Simulation summary

## GaAl₃As₃Sb (P3m1), biaxially strained by -2.4% in the (0001) plane
HSE results
lattice strain Δd/d0 of the (0001) planes: 1.069 %

## InSiTe3 (P-31m), +0.8% biaxial strain in the (0001) plane
HSE06+D3 results
lattice strain Δd/d0 of the (0001) planes: -0.659 %

## CuGaW2O6 (R3), +0.8% biaxial strain in the (0001) plane
r²SCAN results
lattice strain Δd/d0 of the (0001) planes: -0.713 %

## InAl₃N₄ (R3m), biaxially strained by +1.2% in the (0001) plane
GGA-PBEsol results
lattice strain Δd/d0 of the (0001) planes: -0.525 %

## LaY₂LuO₆ (P3m1), biaxially strained by -1% in the (0001) plane
r²SCAN results
lattice strain Δd/d0 of the (0001) planes: 1.172 %

## CaMg2Bi2 (P-3m1), -0.75% biaxial strain in the (0001) plane
r²SCAN results
lattice strain Δd/d0 of the (0001) planes: 0.420 %

## Pb₂SeTe (R3̄m), biaxially strained by +3% in the (0001) plane
r²SCAN results
lattice strain Δd/d0 of the (0001) planes: -3.129 %

## GaAl₃N₄ (R3m), biaxially strained by -2% in the (0001) plane
r²SCAN results
lattice strain Δd/d0 of the (0001) planes: 0.747 %

## NiAs-type PtSn (P6₃/mmc), biaxially strained by +0.75% in the (0001) plane
r²SCAN results
lattice strain Δd/d0 of the (0001) planes: -0.408 %

## Sr₂AsBr (R3̄m), biaxially strained by +1.2% in the (0001) plane
r²SCAN results
lattice strain Δd/d0 of the (0001) planes: -1.001 %

## PdRuF₆ (R3̄), biaxially strained by +1% in the (0001) plane
r²SCAN results
lattice strain Δd/d0 of the (0001) planes: -0.886 %

## W₃MoSe₈ (P6̄m2), biaxially strained by +1.2% in the (0001) plane
r²SCAN+rVV10 results
lattice strain Δd/d0 of the (0001) planes: -0.537 %

## Bi₃AsSe₆ (R3m), biaxially strained by +2% in the (0001) plane
r²SCAN+D3(BJ) results
lattice strain Δd/d0 of the (0001) planes: -2.185 %

## Co₂AlSi₂ (P3̄m1), biaxially strained by +3% in the (0001) plane
r²SCAN results
lattice strain Δd/d0 of the (0001) planes: -1.303 %

## HfMoS₃Te (P3m1), biaxially strained by +0.8% in the (0001) plane
r²SCAN+rVV10 results
lattice strain Δd/d0 of the (0001) planes: -0.346 %

## wurtzite InSb, biaxially strained by -1.5% in the (0001) plane
r²SCAN results
lattice strain Δd/d0 of the (0001) planes: 0.728 %

## Pt₄S₃Se₅ (P3m1), biaxially strained by +3% in the (0001) plane
r²SCAN+D3(BJ) results
lattice strain Δd/d0 of the (0001) planes: -6.292 %

## SnSi7 (R3), +3% biaxial strain in the (0001) plane
r²SCAN results
lattice strain Δd/d0 of the (0001) planes: -1.915 %

## Ga₅N₂As₂Sb (R3m), biaxially strained by +2% in the (0001) plane
r²SCAN results
lattice strain Δd/d0 of the (0001) planes: -0.832 %

## GeSb₂S₄ (R3̄m), biaxially strained by -3% in the (0001) plane
r²SCAN+rVV10 results
lattice strain Δd/d0 of the (0001) planes: 2.666 %

## GeSi₅ (P3m1), biaxially strained by -2.25% in the (0001) plane
r²SCAN results
lattice strain Δd/d0 of the (0001) planes: 0.921 %

## CdNiC2O6 (R-3), -1% biaxial strain in the (0001) plane
HSE results
lattice strain Δd/d0 of the (0001) planes: 1.211 %

## 3R-NbSe₂, biaxially strained by +0.5% in the (0001) plane
r²SCAN+D3(BJ) results
lattice strain Δd/d0 of the (0001) planes: -0.213 %

## AlSiCN (P3m1), biaxially strained by +1.2% in the (0001) plane
r²SCAN results
lattice strain Δd/d0 of the (0001) planes: -0.424 %

## Sc3N2 (P-3m1), +1.5% biaxial strain in the (0001) plane
r²SCAN results
lattice strain Δd/d0 of the (0001) planes: -0.545 %

## CdSn₂Se₂Te (P3m1), biaxially strained by +3% in the (0001) plane
r²SCAN results
lattice strain Δd/d0 of the (0001) planes: -3.621 %

## Pt₂Cu₃ (R3̄m), biaxially strained by -2.4% in the (0001) plane
r²SCAN results
lattice strain Δd/d0 of the (0001) planes: 2.138 %

## CsRbTeF₆ (P3), biaxially strained by +1% in the (0001) plane
r²SCAN results
lattice strain Δd/d0 of the (0001) planes: -0.991 %

## gamma-MoC, biaxially strained by -2% in the (0001) plane
r²SCAN results
lattice strain Δd/d0 of the (0001) planes: 0.788 %

## HfSSe (P3m1), biaxially strained by -2% in the (0001) plane
r²SCAN+D3(BJ) results
lattice strain Δd/d0 of the (0001) planes: 0.829 %

## rhombohedral graphite (C) (R3̄m), biaxially strained by -2.4% in the (0001) plane
r²SCAN+rVV10 results
lattice strain Δd/d0 of the (0001) planes: -0.624 %

## 33R-SiC (R3m), biaxially strained by -1.5% in the (0001) plane
r²SCAN results
lattice strain Δd/d0 of the (0001) planes: 0.278 %